First-principles data

Ba3Zn4Ga2 (C2/m) | MACE-MPA-0 (machine-learned potential) | bulk modulus 26 GPa
Ga2Te2S3 (C2/m) | r2SCAN+D3(BJ) | bulk modulus 23 GPa